r2SCAN run on trigonal Mg2Hf2C(0001) surface in P-3m1 finished: surface energy γ = 0.92 J m-2
r2SCAN run on monoclinic Ba2Ca3Si2N6(001) surface in C2/m (remark: may be polar) finished: surface energy γ = 1.80 J m-2
r2SCAN+rVV10 run on orthorhombic GdFeSc30Te16Se32(010) surface in Pmm2 finished: surface energy γ = 0.50 J m-2
r2SCAN run on cubic Ta3Ru8Al3Sn2(210) surface in Pm-3m finished: surface energy γ = 2.70 J m-2
r2SCAN+rVV10 run on monoclinic Cu2SiTe3(001) surface in Cc (remark: may be polar) finished: surface energy γ = 0.52 J m-2
r2SCAN run on SnGeTeSe in P63mc, (10-17) surface finished: surface energy γ = 0.30 J m-2
r2SCAN run on hexagonal Ge2Nb9S6(10-10) surface in P-62m finished: surface energy γ = 0.85 J m-2
r2SCAN+D4 run on tetragonal BiCdO2I(103) surface in P4mm finished: surface energy γ = 0.47 J m-2
r2SCAN+rVV10 run on Ac2OsN3 in Immm, (001) surface finished: surface energy γ = 1.16 J m-2
PBEsol run on rhombohedral Zr15WO9N16(0001) surface in R3 finished: surface energy γ = 1.27 J m-2
r2SCAN run on Ba24Sb7H(BO3)8 in Cm, (010) surface finished: surface energy γ = 1.19 J m-2
r2SCAN+rVV10 run on trigonal SrLuScGa2OS6(2-1-11) surface in P312 finished: surface energy γ = 0.62 J m-2
r2SCAN run on La15CuO24 in I4/m, (110) surface finished: surface energy γ = 1.06 J m-2
r2SCAN run on KU2S2F4 in I4/mmm, (001) surface finished: surface energy γ = 0.55 J m-2
r2SCAN run on ZnGa2SnN4 in Cmc21, (010) surface finished: surface energy γ = 1.74 J m-2
r2SCAN run on chalcopyrite magnesium germanium diarsenide(102) surface finished: surface energy γ = 0.69 J m-2
r2SCAN run on orthorhombic HfZr2N(010) surface in Cmc2_1 finished: surface energy γ = 1.81 J m-2
r2SCAN run on Cd2Nb2O7 in I41md, (213) surface (remark: may be polar) finished: surface energy γ = 1.23 J m-2
r2SCAN+rVV10 run on Cs6PdI4 in R-3c, (01-12) surface finished: surface energy γ = 0.20 J m-2
r2SCAN+rVV10 run on hexagonal AlS (aluminium monosulfide) in P-62c, (0001) slab finished: surface energy γ = 0.10 J m-2
r2SCAN run on LiGdMo2O8 in P2/c, (010) surface finished: surface energy γ = 0.38 J m-2
r2SCAN+rVV10 run on CsRbAl6O4N4 in C222, (010) surface finished: surface energy γ = 0.30 J m-2
r2SCAN+rVV10 run on Nb3Si5As in C2, (111) surface finished: surface energy γ = 2.04 J m-2
r2SCAN+rVV10 run on monoclinic Hg5Cd12GeSe6S12(010) surface in Cm finished: surface energy γ = 0.41 J m-2